Simulation summary

formula & case & method & remark & shortest bond length In-O [Å] & longest bond length In-O [Å] & bond length In-Cl (to the adsorbate) [Å] \\
\hline
bare (111) slab of bixbyite-phase In$_{2}$O$_{3}$ & surface In atom (bonded to 5 O, and to Cl of the adsorbate; 0.9 Å below the adsorbate-free surface's top heavy atom; one of 2 alike) beside reacted TiCl4 (split into Cl3Ti (on In and O) and Cl (on In)), coverage 0.56 per nm² & r²SCAN+rVV10 & other products may be lower & 2.11 & 2.27 & 2.65 \\